* Ba2HgO3 in Immm: DFT-r2SCAN B_0 72 GPa
* CoNiBeSi in P2₁, no. 4: DFT-r2SCAN B_0 200 GPa
* BaAg in Cmcm: DFT-PBEsol B_0 25 GPa
* Gd₄NiSi₃O₁₃ in P6₃, no. 173: DFT-r2SCAN B_0 143 GPa
* Pb₅Hf₄ZrO₁₅ in R3̄, no. 148: DFT-r2SCAN B_0 36 GPa
* LaCo₁₂B₆ in R3̄m, no. 166: DFT-r2SCAN B_0 210 GPa
* HfGeTe in P4/nmm, no. 129: DFT-PBEsol B_0 105 GPa
* FeGaB in Cmcm: DFT-r2SCAN B_0 156 GPa
* LiNd₃SiS₇ in P6₃, no. 173: DFT-r2SCAN B_0 70 GPa
* MnAg₅In₂ in Pmm2, no. 25: DFT-r2SCAN B_0 91 GPa
* Al2SnSi2O8 in P-3: DFT-r2SCAN B_0 102 GPa
* Ho₆AsP₄ in Cmcm, no. 63: DFT-r2SCAN B_0 84 GPa